Simulation summary

According to GGA-PBEsol, a (11-20)-oriented GeS surface (R3m, No. 160) (5.6-Å-thick slab) has a mean nearest-neighbour distance of 2.335 Å, a slab thickness between the outermost nuclei of 3.552 Å and a min. internuclear distance of 2.209 Å. According to GGA-PBEsol, a (100)-oriented CaNiAgGe surface (P4/nmm, No. 129) (3.9-Å-thick slab) has a γ<sub>surf</sub> of 1.06 J m-2. According to r²SCAN, a sheet of GdSI has a valence band maximum below the vacuum level of 6.88 eV. According to MACE-MPA-0 (machine-learned potential), a (100)-oriented Au<sub>2</sub>Ag surface (Pnma, No. 62) (5.8-Å-thick slab) has a γ<sub>surf</sub> of 0.84 J m-2. At the DFT-LDA level, Ti substituting for W (next to 4 Ag, 4 Al and 4 Cu) in W2Ag2CuAl3 (P4mm) (1 in 8) shows a density of states within about 0.4 eV of the Fermi energy of 0.646 states/eV per atom. At the GGA-PBEsol level, a substitutional Sn impurity at the Al site (3-fold site) in BaSr<sub>4</sub>InAl<sub>5</sub> (P-6m2, No. 187) (site fraction 1/20) shows an energy of substitution of -0.90 eV. At the rVV10 level, a substitutional N impurity at the S site (next to 3 Hf) in HfSn<sub>2</sub>S<sub>2</sub>Se<sub>4</sub> (P3m1, No. 156) (site fraction 1/8) (remark: doubtful: the moment doesn't fit the electron count, so bands are partly filled on this k-mesh) shows a net spin magnetic moment per cell of 0.556 μ_B and a largest single-site spin moment (m<sub>max</sub>) of 0.139 μ_B. According to PBEsol+DMFT, FeCoNi5Pt (Immm) has a maximum long-time d-shell magnetic moment in the paramagnetic phase of 2.744 μ_B and a largest instantaneous d-shell magnetic moment of 2.924 μ_B.